Simulation summary

* cubic NaCl(110) on an orthorhombic CsPbBr₃(010) substrate, fit 2: r2SCAN+rVV10 separation work 0.419 J m-2, shortest distance across the interface 2.71 Å, potential step due to the interface dipole -0.580 eV